{"formula": "Ag2MgSe4Te", "sg": "Imma", "case": "Imma configuration, 46% heteroatomic pairs", "xc": "PBEsol", "density of states N(E) averaged over approximately E_F ± 0.4 eV [states/eV per atom]": 0.344}
{"formula": "epsilon-FeSi-type NiSi", "case": "+4.5% [001]/[110] shear strain", "xc": "PBEsol", "density of states N(E) averaged over approximately E_F ± 0.2 eV [states/eV per atom]": 0.335, "strain energy [meV per atom]": 5.269, "shear stress σ_s [GPa]": 3.135}